1. α-W2C in P-3m1: PBEsol volume per atom 12 Å³ per atom